We ran r2SCAN+rVV10//rev-vdW-DF2 on the reaction MoO2Br2* → MoO2Br* + Br* on Mo(110) precovered with 3.6 C2H5 per nm² (1.12 nm² cell) (remark: the same calculation in rev-vdW-DF2 missed its lab check on clean surfaces' barriers; the saddle has no imaginary mode on a rigid slab; the layer rearranges into a higher form than its reference, and a lower one may exist) and found that its energy of the transition state relative to the gas-phase reactant is -4.92 eV and its energy of the transition state less that on the clean surface, both relative to the gas is 0.83 eV.